1. amorphous SiO2 with a surface Si-CH3 density of 4.1 nm⁻², P atom (in a molecule with no bond to the surface; bonded to 3 O and C) of intact adsorbed BuPO3H2, surface coverage 0.69 nm⁻²: r2SCAN+rVV10 (remark: one small patch, and a learned potential made the glass) shortest bond length P-O 1.47 Å, longest bond length P-O 1.60 Å, bond length P-C 1.79 Å, height above the adsorbate-free surface's top heavy atom -0.6 Å